{"formula": "WTaHf₂C₄", "sg": "I4/mmm", "xc": "r2SCAN", "volume per atom [Å3/atom]": 11.5}
{"formula": "MnCrCaP₂", "sg": "I4̄m2", "xc": "vdW-DF2", "electronic density of states near the Fermi level (within about 0.2 eV) [states/eV per atom]": 0.502, "degree of spin polarisation around EF [%]": -1.16, "maximum local spin moment [μ_B]": 1.728}
{"formula": "ZnCd₄STe₄", "sg": "R3m", "xc": "PBEsol", "remark": "doubtful: the gap is so narrow that the bands may be inverted", "electron effective mass m* [m₀]": 0.06}
{"formula": "In₂CsClBr₂", "sg": "I4/mmm", "xc": "PBEsol", "remark": "doubtful: two programs disagree under PBEsol", "⟨ε∞⟩": 4.802, "direction-averaged n(0)": 2.191}
{"formula": "NbTaBa₂O₆", "sg": "Fm3̄m", "xc": "PBEsol", "bulk modulus B0 [GPa]": 191}
{"formula": "Ca₂Sr₂AsS₂Cl", "sg": "Imm2", "xc": "WC", "volume per atom [Å3/atom]": 26.0}
{"formula": "barium calcium tungstate (Ba₂CaWO₆)", "sg": "C2/m", "case": "+2% strain along [001], no Poisson relaxation", "xc": "r2SCAN", "total energy per atom referenced to zero strain [meV atom⁻¹]": 3.838, "uniaxial stress (tension positive) [GPa]": 4.026}
{"formula": "Rh₂TiHfBa₂As₄", "sg": "C222", "xc": "LDA", "volume per atom [Å3/atom]": 21.6}